Simulation summary

At the PBEsol level, S replacing As paired with the As vacancy in gallium monoarsenide (in the most stable geometry along its diffusion pathway) (remark: a rival form or path lies close; the same calculation in r2SCAN missed its lab check) shows a min eig(P_ij), elastic dipole tensor, q = -2, E_F − E_VBM = 0 (positive for expansion) of -15.4 eV, an intermediate principal component of the defect elastic dipole in charge state -2, Fermi energy at the valence-band maximum, positive for a defect that expands the host of -4.2 eV and a maximum principal elastic dipole, charge -2, E_F − E_VBM = 0 (positive for expansion) of -0.6 eV. According to HSE06, Ga on Zr's site next to a vacancy of O in monoclinic ZrO2 [P21/c] (in its lowest form at each charge) (remark: the supercell may bias an open shell's anisotropy; not checked against measurements) has a min eig(P_ij), elastic dipole tensor, q = +2, E_F − E_VBM = 0 (positive for expansion) of -9.3 eV, an intermediate principal component of the defect elastic dipole in charge state +2, Fermi energy at the valence-band maximum, positive for a defect that expands the host of -1.8 eV and a maximum principal elastic dipole, charge +2, E_F − E_VBM = 0 (positive for expansion) of 4.2 eV. At the DD-r2SCAN level, Ga replacing Ge paired with the O vacancy in rutile germanium(IV) oxide (ground-state structure at each charge state q) (remark: not checked against measurements) shows a min eig(P_ij), elastic dipole tensor, q = -1, E_F − E_VBM = 0 (positive for expansion) of -1.3 eV, an intermediate principal component of the defect elastic dipole in charge state -1, Fermi energy at the valence-band maximum, positive for a defect that expands the host of 5.3 eV and a maximum principal elastic dipole, charge -1, E_F − E_VBM = 0 (positive for expansion) of 8.9 eV. According to HSE06, Al replacing Hf paired with Ti replacing Hf in hafnium zirconate [Pc] (ordered alloy, lowest-energy configuration for each charge state) (remark: not checked against measurements) has a min eig(P_ij), elastic dipole tensor, q = -1, E_F − E_VBM = 0 (positive for expansion) of -13.3 eV, an intermediate principal component of the defect elastic dipole in charge state -1, Fermi energy at the valence-band maximum, positive for a defect that expands the host of -9.6 eV and a maximum principal elastic dipole, charge -1, E_F − E_VBM = 0 (positive for expansion) of 3.6 eV. According to PBEsol, interstitial Cr in rhombohedral LaAlO3 [R-3c] (in the lowest form on its migration path) (remark: rough, as the host's stress is far from linear; a rival form or path lies close; the supercell may bias an open shell's anisotropy; not checked against measurements) has a min eig(P_ij), elastic dipole tensor, q = +2, E_F − E_VBM = 0 (positive for expansion) of 13.9 eV, an intermediate principal component of the defect elastic dipole in charge state +2, Fermi energy at the valence-band maximum, positive for a defect that expands the host of 18.6 eV and a maximum principal elastic dipole, charge +2, E_F − E_VBM = 0 (positive for expansion) of 32.1 eV. At the DD-r2SCAN level, Y replacing Al paired with Y replacing Al in α-aluminum(III) oxide (ground-state structure at each charge state q) (remark: the supercell may bias an open shell's anisotropy; not checked against measurements) shows a min eig(P_ij), elastic dipole tensor, q = +1, E_F − E_VBM = 0 (positive for expansion) of 32.8 eV, an intermediate principal component of the defect elastic dipole in charge state +1, Fermi energy at the valence-band maximum, positive for a defect that expands the host of 47.3 eV and a maximum principal elastic dipole, charge +1, E_F − E_VBM = 0 (positive for expansion) of 52.6 eV. According to DD-r2SCAN, B on C's site next to Ga on Si's site in 4H-SiC [P63mc] (in its lowest form at each charge) (remark: the pair may not be bound; not checked against measurements) has a min eig(P_ij), elastic dipole tensor, q = -2, E_F − E_VBM = 0 (positive for expansion) of 11.1 eV, an intermediate principal component of the defect elastic dipole in charge state -2, Fermi energy at the valence-band maximum, positive for a defect that expands the host of 11.9 eV and a maximum principal elastic dipole, charge -2, E_F − E_VBM = 0 (positive for expansion) of 19.9 eV. At the HSE06 level, a substitutional B impurity paired with a substitutional Be impurity in diamond (carbon) (ground-state structure at each charge state q) shows a min eig(P_ij), elastic dipole tensor, q = -1, E_F − E_VBM = 0 (positive for expansion) of 5.1 eV, an intermediate principal component of the defect elastic dipole in charge state -1, Fermi energy at the valence-band maximum, positive for a defect that expands the host of 23.1 eV and a maximum principal elastic dipole, charge -1, E_F − E_VBM = 0 (positive for expansion) of 23.1 eV. At the DD-r2SCAN level, Y replacing Hf paired with the O vacancy in hafnon (hafnium(IV) silicate) (ground-state structure at each charge state q) (remark: the pair may not be bound; the supercell may bias an open shell's anisotropy; not checked against measurements) shows a min eig(P_ij), elastic dipole tensor, q = -2, E_F − E_VBM = 0 (positive for expansion) of 5.3 eV, an intermediate principal component of the defect elastic dipole in charge state -2, Fermi energy at the valence-band maximum, positive for a defect that expands the host of 13.1 eV and a maximum principal elastic dipole, charge -2, E_F − E_VBM = 0 (positive for expansion) of 16.7 eV. At the HSE06 level, a K interstitial in disilicon dinitride oxide [Cmc2_1] (in the most stable geometry along its diffusion pathway) (remark: not checked against measurements) shows a min eig(P_ij), elastic dipole tensor, q = +1, E_F − E_VBM = 0 (positive for expansion) of 5.2 eV, an intermediate principal component of the defect elastic dipole in charge state +1, Fermi energy at the valence-band maximum, positive for a defect that expands the host of 6.0 eV and a maximum principal elastic dipole, charge +1, E_F − E_VBM = 0 (positive for expansion) of 11.7 eV. According to HSE06, Be replacing Al paired with the Al vacancy in aluminium nitride (ground-state structure at each charge state q) (remark: the spin is unsure; not checked against measurements) has a min eig(P_ij), elastic dipole tensor, q = -1, E_F − E_VBM = 0 (positive for expansion) of -6.5 eV, an intermediate principal component of the defect elastic dipole in charge state -1, Fermi energy at the valence-band maximum, positive for a defect that expands the host of 2.5 eV and a maximum principal elastic dipole, charge -1, E_F − E_VBM = 0 (positive for expansion) of 5.5 eV. According to DD-r2SCAN, In replacing Ga paired with a Ga interstitial in β-gallium sesquioxide (ground-state structure at each charge state q) (remark: not checked against measurements) has a min eig(P_ij), elastic dipole tensor, q = +1, E_F − E_VBM = 0 (positive for expansion) of 30.2 eV, an intermediate principal component of the defect elastic dipole in charge state +1, Fermi energy at the valence-band maximum, positive for a defect that expands the host of 34.2 eV and a maximum principal elastic dipole, charge +1, E_F − E_VBM = 0 (positive for expansion) of 40.6 eV. At the r2SCAN level, B replacing Ga paired with Mn replacing Ga in gallium mononitride (ground-state structure at each charge state q) (remark: not checked against measurements) shows a lowest eigenvalue of the elastic dipole tensor in charge state 0 (positive for lattice expansion) of -19.5 eV, a middle principal value of the elastic dipole tensor P_ij at q = 0 (positive = expands the crystal) of -14.1 eV and a P_1 in the 0 charge state (elastic dipole principal values ordered P_1 ≥ P_2 ≥ P_3, positive for dilatation of the crystal) of -11.0 eV. At the PBEsol level, Zr replacing B paired with the B vacancy in c-boron nitride (in the most stable geometry along its diffusion pathway) (remark: not checked against measurements) shows a min eig(P_ij), elastic dipole tensor, q = -2, E_F − E_VBM = 0 (positive for expansion) of 13.9 eV, an intermediate principal component of the defect elastic dipole in charge state -2, Fermi energy at the valence-band maximum, positive for a defect that expands the host of 45.0 eV and a maximum principal elastic dipole, charge -2, E_F − E_VBM = 0 (positive for expansion) of 56.5 eV. At the HSE06 level, P on Si's site next to Y on Zr's site in ZrSiO4 [I41/amd] (in its lowest form at each charge) (remark: not checked against measurements) shows a lowest eigenvalue of the elastic dipole tensor in charge state 0 (positive for lattice expansion) of 5.2 eV, a middle principal value of the elastic dipole tensor P_ij at q = 0 (positive = expands the crystal) of 9.9 eV and a P_1 in the 0 charge state (elastic dipole principal values ordered P_1 ≥ P_2 ≥ P_3, positive for dilatation of the crystal) of 10.0 eV. At the HSE06 level, N replacing O paired with a Na interstitial in low quartz (silicon(IV) oxide) (ground-state structure at each charge state q) (remark: not checked against measurements) shows a lowest eigenvalue of the elastic dipole tensor in charge state 0 (positive for lattice expansion) of 0.6 eV, a middle principal value of the elastic dipole tensor P_ij at q = 0 (positive = expands the crystal) of 2.6 eV and a P_1 in the 0 charge state (elastic dipole principal values ordered P_1 ≥ P_2 ≥ P_3, positive for dilatation of the crystal) of 9.5 eV.